According to r2SCAN+SOC, Ge1 Hg1 Se1 [Pmn21] (remark: The undoped crystal's own electrons and holes change the coefficient by 10 μV/K or more up to 10¹⁹ per cm³ at 600 K and up to 10²⁰ at 900 K, and the second set's often at heavier doping and lower temperature too. Those values, of which some even have their sign reversed, hang on the gap, and on giving electrons and holes the same relaxation time. r2SCAN usually makes a gap too narrow. HSE06 gives these bands a gap of 0.45 eV) has a S_undoped(300 K) with DOS scattering of -561 μV/K, a S_undoped(600 K) with DOS scattering of -327 μV/K and a S_undoped(900 K) with DOS scattering of -238 μV/K. At the HSE06+SOC level, O2 S3 Sb2 Sr2 [C2/m] shows a S_undoped(900 K) with DOS scattering of 138 μV/K. At the HSE06+SOC level, Ba5 F2 N4 Zr1 [Amm2] shows a S_undoped(900 K) with DOS scattering of -905 μV/K. According to HSE06+SOC, CdZn4Te4Se [Imm2] has a S_undoped(900 K) with DOS scattering of -990 μV/K. At the HSE06+SOC level, half-Heusler LiInSn shows a S_undoped(300 K) with DOS scattering of -27 μV/K, a S_undoped(600 K) with DOS scattering of -21 μV/K and a S_undoped(900 K) with DOS scattering of -6 μV/K. At the r2SCAN+SOC level, Ba1 Cu2 Ge1 S4 [P3121] shows a S_undoped(900 K) with DOS scattering of -735 μV/K. According to r2SCAN+SOC, Au1 Ba1 Sc1 Se3 [P21/m] (remark: The undoped crystal's own electrons and holes change the coefficient by 10 μV/K or more up to 10¹⁹ per cm³ at 600 K and up to 10²⁰ at 900 K, and the second set's often at heavier doping and lower temperature too. Those values, of which some even have their sign reversed, hang on the gap, and on giving electrons and holes the same relaxation time. r2SCAN usually makes a gap too narrow. HSE06 gives these bands a gap of 0.87 eV) has a S_undoped(300 K) with DOS scattering of -33 μV/K, a S_undoped(600 K) with DOS scattering of -88 μV/K and a S_undoped(900 K) with DOS scattering of -119 μV/K. At the r2SCAN+SOC level, YBiO4 [I41/a] (remark: The undoped crystal's own electrons and holes change the coefficient by 10 μV/K or more up to 10¹⁸ per cm³ at 900 K, and the second set's often at heavier doping and lower temperature too. Those values hang on the gap, and on giving electrons and holes the same relaxation time. r2SCAN usually makes a gap too narrow. HSE06 gives these bands a gap of 2.52 eV) shows a S_undoped(900 K) with DOS scattering of -745 μV/K. According to r2SCAN+SOC, LiMoS2 [P-1] (remark: The undoped crystal's own electrons and holes change the coefficient by 10 μV/K or more up to 10¹⁹ per cm³ at 900 K, and the second set's often at heavier doping and lower temperature too. Those values hang on the gap, and on giving electrons and holes the same relaxation time. r2SCAN usually makes a gap too narrow. HSE06 gives these bands a gap of 1.59 eV) has a S_undoped(600 K) with DOS scattering of -756 μV/K and a S_undoped(900 K) with DOS scattering of -406 μV/K. According to r2SCAN+SOC, Cd1 Cu2 Ge1 S2 Se2 [C2] (remark: The undoped crystal's own electrons and holes change the coefficient by 10 μV/K or more up to 10¹⁸ per cm³ at 600 K and up to 10¹⁹ at 900 K, and the second set's often at heavier doping and lower temperature too. Those values, of which some even have their sign reversed, hang on the gap, and on giving electrons and holes the same relaxation time. r2SCAN usually makes a gap too narrow. HSE06 gives these bands a gap of 1.18 eV) has a S_undoped(300 K) with DOS scattering of -701 μV/K, a S_undoped(600 K) with DOS scattering of -326 μV/K and a S_undoped(900 K) with DOS scattering of -204 μV/K. According to HSE06+SOC, CdZnO2 [Pna21] has a S_undoped(900 K) with DOS scattering of -871 μV/K. According to HSE06+SOC, Au2 Ba1 S3 Se1 Sn1 [P1] has a S_undoped(900 K) with DOS scattering of -194 μV/K.